BaIrPtO6 (space group P312, #149) (-0.5% isotropic strain within the (0001) plane) was studied in r2SCAN, where its largest single-site spin moment (m_max) equals 1.365 μB, its E_strain equals 0.571 meV per atom and its half-trace of the in-plane stress tensor (compression negative) equals -1.026 GPa.